formula; symmetry; system; method; computed VBM–CBM gap [eV]
Mo8TaTi3; Immm; (001) facet, t_film = 9.5 Å; HSE06; 0.00
IrLiRb2H6; P-3m1; (11-20) facet, t_film = 11.8 Å; WC; 2.38
ordered Hg0.2Zn0.8Te; Imm2; (010) facet, t_film = 10.9 Å; HSE06; 1.91
Sn2Ni2ScLa; P-3m1; -; HSE03; 0.00